Computed values

Crystal & System & Theory & Remark & Solute energy relative to that at its most favourable site in bulk Ru (negative values indicate a segregation tendency) [eV] \\
\hline
interstitial N at the (10 $\bar{6}$ $\bar{4}$ 1)/(8 $\bar{6}$ $\bar{2}$ $\bar{9}$) asymmetric grain boundary (70°) of hcp Ru & site ranked 16 of 130 by stability with a machine-learned interatomic potential (1 = most stable), 0.99 solute atoms/nm² & RPBE & not checked against measurements & -1.43 \\